Calculated properties

With hybrid DFT (HSE06), we obtain for K2NpBr2Cl4 in C2/m, #12 a computed band-gap energy of 3.39 eV.
With hybrid DFT (HSE06), we obtain for C13H14ClN3O3 in P-1, #2 a computed band-gap energy of 4.38 eV.
Calculations on CuFeAsO6 in C2/c, #15 with hybrid DFT (HSE06) yield a computed band-gap energy of 2.16 eV.
With DFT (r2SCAN), we obtain for Sr2Pd6AuSb in C2/m, #12 a computed band-gap energy of 0.00 eV.
Calculations on C10H16N10OS2 in P-1, #2 with hybrid DFT (HSE06) yield a computed band-gap energy of 3.15 eV.
With hybrid DFT (HSE06), we obtain for Sr4LaO(BO3)3 in Cm, #8 a computed band-gap energy of 5.72 eV.
Calculations on Ag2As2O7 in C2/c, #15 with hybrid DFT (HSE06) yield a computed band-gap energy of 2.17 eV.
With hybrid DFT (HSE06), we obtain for CaY2SnC in P4/mmm, #123 a computed band-gap energy of 0.00 eV.
With hybrid DFT (HSE06), we obtain for LaCrF7 in P21/c, #14 a computed band-gap energy of 3.16 eV.
With GW (G0W0@r²SCAN), we obtain for Ca4Bi2O in I4/mmm a computed band-gap energy of 1.98 eV.
Calculations on FrMnF3 in R-3m, #166 with hybrid DFT (HSE06) yield a computed band-gap energy of 4.86 eV.
With hybrid DFT (HSE06), we obtain for CsCeVS4 in P21/m a computed band-gap energy of 1.62 eV.